Computed values

GGA-PBEsol predicts that rhombohedral FeNiSi4 (space group R-3m, rhombohedral) has an electronic DOS in a window of about ±0.2 eV centered on the Fermi energy of 0.406 states/eV per atom.
HSE predicts that orthorhombic HfO8TiZr2 (space group Cmmm, orthorhombic) ((001) plane strained biaxially by -3%, remaining dimensions unchanged) has a calculated smallest direct gap of 4.374 eV.
Measurements on AlNb3 (Pm-3n) find a band gap of 0 eV (a metal, no gap). GGA-PBEsol gives rhombohedral AlNb3 (space group R-3m, rhombohedral) a calculated bandgap of 0.00 eV.
PBE+U gives monoclinic Ca4Fe8MnO17 (space group C2, monoclinic) a calculated E_CBM − E_VBM over the mesh k-points only (may exceed the true Eg, taken as 0 if below 0.1 eV) of 0.28 eV.
MACE-MPA-0 (machine-learned potential) predicts that hexagonal AgAuBa2Bi2 (space group P-6m2, hexagonal) has an atomic volume of 33.5 Å^3/atom.
PET-OMAD-S (machine-learned potential) predicts that hexagonal close-packed lutecium (remark: without LO-TO splitting) has an ω_max(Γ) of 112 cm^-1.
BLYP predicts that Cd3ZnS3Se (space group P3m1) has an atomic volume of 27.0 Å^3/atom.
AM05 gives orthorhombic hafnium(IV) silicate (HfSiO4) (space group Ima2, orthorhombic) (+1% uniaxial deformation along [100]) (remark: doubtful) a hole effective mass mh* harmonically averaged over directions of 2.165 mₑ.
r2SCAN+D3(BJ) predicts that hexagonal zinc monoxide (ZnO) (space group P63/mmc, hexagonal) has an energy difference ΔE with respect to the zincblende phase of 288.9 meV per atom.
GGA-PBE predicts that monoclinic Al5InN6 (space group Cm, monoclinic) (remark: doubtful: it includes the strain energy of another functional's geometry) has a heat of formation of -1.10 eV per atom.
Measurements on unstrained Cu2O (Pn-3m) find a density of 6 g/cm³ (293 to 298 K). GGA-PBEsol gives cubic red copper oxide (Cu2O) (space group Pn-3m, cubic) (+2.4% equibiaxial strain in (001)) a mass density of 6.272 g/cm3, a mean nearest-neighbor separation of 1.834 angstrom, a distance from copper to the closest atom in its first coordination shell of 1.834 angstrom and a longest Cu–neighbour distance in the first coordination sphere of 1.834 angstrom.
GGA-PBEsol predicts that hexagonal CrMo3N4 (space group P-6m2, hexagonal) (P3m1 atomic arrangement with 6% mixed pairs) has a heat of formation of -0.60 eV per atom.